We ran r2SCAN+D3(BJ)-ATM on Mg₂ZnCdPt₂O₈ (space group Imm2) and found that its E_form is -1.6 eV atom⁻¹.
When Ag₂ZnPbSe₄ (space group I4̄) is calculated with DFT (PBEsol), the E_form is -0.2 eV atom⁻¹.
When LaAlSeS (space group Pm) is calculated with PET-OMat-S (machine-learned potential), the E_form is -1.4 eV atom⁻¹.
We ran PET-OMat-S (machine-learned potential) on Zn₅Al₂S₈ (space group I4̄m2) and found that its E_form is -0.9 eV atom⁻¹.